r2SCAN run on Ge3N4 (space group P63/m), β-Si3N4-type structure, in tension along [10-10], other stresses relaxed (remark: past the peak, where the crystal may have given way) finished: volume change (at 23.1% tensile strain) = 8.7 %